- bare TiO₂ anatase (001), etch step CH3F(g) → CH3 (on 1 O) + F (on 1 Ti) (CH3F breaking its C-F bond), 1.28 nm² cell: r2SCAN+rVV10 zero-point correction to the adsorption energy before reaction 0.07 eV, zero-point correction to the reaction energy (from the separated reactants to the product) 0.07 eV
- bare ruthenium(0001), bis(2,4-dimethylpentadienyl)ruthenium adsorbed on a full inhibitor layer of (dimethylamino)trimethylsilane (bound by SiMe3(NMe2) → SiC5H14N* + ½ H2; 1.9 per nm²), less one molecule per cell,, 1.57 nm² cell: transition-state theory on r2SCAN+rVV10 (remark: not checked against measurements; the inhibitors move aside, over an unknown barrier; with estimated vibrations) Arrhenius activation energy of molecular desorption (250 °C) 2.44 eV, log10 of the prefactor of molecular desorption in s⁻¹ (250 °C) 19.7, log10 of the rate constant of molecular desorption in s⁻¹ (150 °C) -9.4, log10 of the rate constant of molecular desorption in s⁻¹ (250 °C) -3.8, log10 of the rate constant of molecular desorption in s⁻¹ (350 °C) 0.0
- gaseous Ru(Me-amd)2, name: bis(N,N'-dimethylacetamidinato)ruthenium: PBE0-D3(BJ)//ωB97X-D3(BJ) (remark: not checked against measurements; more diffuse functions might bind the anion more) anion vertical detachment energy 0.25 eV
- Si(100)-(2×1), with one H on each dimer atom, band of the Si-Cl stretch of Cl bonded to Si (mixed with the Si-Si stretch of Si bonded to three Cl and Si; one mode per cell) at the reacting site after the step Si-H* + SiCl4 → Si-SiCl3* + HCl, 1.2 nm² cell: PBEsol (remark: the product may have lower forms) mean length of the stretching bonds 2.058 Å
- Lu₆Ni₂Sn (Immm, no. 71), r2SCAN structure, axes a < b < c: PBEsol + Boltzmann transport with a constant mean free path (remark: the same calculation in r2SCAN missed its lab check) ordinary weak-field Hall coefficient at 295 K (negative if electron-like) (field along a) 0.306 ×10⁻¹⁰ m³/C, ordinary weak-field Hall coefficient at 295 K (negative if electron-like) (field along b) 3.06 ×10⁻¹⁰ m³/C, ordinary weak-field Hall coefficient at 295 K (negative if electron-like) (field along c) -2.81 ×10⁻¹⁰ m³/C, ordinary weak-field Hall coefficient at 295 K (negative if electron-like) (averaged over directions) 0.187 ×10⁻¹⁰ m³/C
- +2 charge state of the peroxide created when holes self-trap in amorphous 3:1:2 In-Ga-Zn oxide, charge +2, as a peroxide ion, with O bonded to Ga at 1.96 Å, In at 2.36 Å, and O bonded to Zn at 2.17 Å, In at 2.26 Å: r²SCAN (remark: a learned potential made the glass) O-O bond length 1.497 Å, highest harmonic wavenumber of the defect's atoms, with the host held 838 cm-1, mean Bader charge of that O -0.71 e
- carbon adatom layer on the aluminum-terminated Al₃Ta(110) surface, 1.4 nm² cell: rev-vdW-DF2 work function (0.7 per nm²) 4.08 eV, mean Bader charge per adsorbate (0.7 per nm²) -2.43 e
- non-crystalline In–Ga–Zn oxide with [In]:[Ga]:[Zn] = 1:1:2, Zn atom (bonded to 4 O and 1 H; to 4 O without the defect; 1.83 Å from the defect) at interstitial H (charge -1; as H on metal; nearest metals Zn at 1.7 Å, Zn at 1.8 Å, Ga at 2.2 Å, Zn at 2.9 Å and Zn at 3.1 Å): HSE06 on r2SCAN geometries (remark: such values missed their lab check; a learned potential made the glass; usually not the lowest form at this charge; includes a lasting rearrangement of the glass) quadrupole coupling C_Q of ⁶⁷Zn 27.2 MHz